We ran DFT-r2SCAN on Co3Fe3Mn (Fmm2, orthorhombic) (+1.2% uniaxial strain along [010]) and found that its longest Co–X distance (X = first-shell neighbor) is 2.498 Å and its average transverse strain is -0.230 %.